At the PBEsol level, SnGeSi2O8 [C2] (remark: doubtful) shows a minimum distance from Ge to its nearest neighbors of 1.742 Å and a first-shell Ge bond distance (max.) of 1.743 Å.